[a mean-field microkinetic model on r2SCAN+rVV10//rev-vdW-DF2 (worse than guessing on published processes)] thermal ALD of Rh on Rh(111) from Rh(C2H4)2(acac), then HI, then H2, doses: 10 Pa for 2 s then 100 Pa for 10 s then 100 Pa for 10 s, with 5 s purges, acac: acetylacetonate (remark: this model missed its lab check; the model has no sink for the precursor's carbon, so any that stays limits growth; the slab's lower magnetic state isn't used): bottom of the ALD process temperature window, scan of 50–400 °C = 175 °C
[a mean-field microkinetic model on r2SCAN+rVV10//rev-vdW-DF2 (worse than guessing on published processes)] thermal ALD of Ru on Ru(0001) from Ru(cymene)(tmm), then NH3, then H2, doses: 10 Pa for 2 s then 100 Pa for 10 s then 100 Pa for 10 s, with 5 s purges, cymene: p-cymene, tmm: trimethylenemethane (remark: this model missed its lab check; the model has no sink for the precursor's carbon, so any that stays limits growth): bottom of the ALD process temperature window, scan of 50–400 °C = 375 °C
[a mean-field microkinetic model on optB88-vdW//rev-vdW-DF2 (worse than guessing on published processes)] three-step thermal ALD of Mo on the Mo(110) surface with sequential MoF5, CH3CH2I and H2 exposures, doses: 10 Pa for 2 s then 100 Pa for 10 s then 100 Pa for 10 s, with 5 s purges (remark: this model missed its lab check; near this end, growth that counts as self-limited may still rise with the dose; near this end, a gap in growth may be false, as a full layer can jam in the model): bottom of the ALD process temperature window, scan of 50–400 °C = 275 °C
[a mean-field microkinetic model on optB88-vdW//rev-vdW-DF2 (worse than guessing on published processes)] iridium thermal ALD on the Ir(211) surface by alternating IrF6 and B2H6 pulses, doses: 10 Pa for 2 s then 100 Pa for 10 s, with 5 s purges (remark: this model missed its lab check; every site acts as a step edge in the model; saturation is unsure, as dense layers rebuild the surface; near this end, the outcome rests on a by-product's vapour pressure, which is very unsure): bottom of the ALD process temperature window, scan of 50–400 °C = 50 °C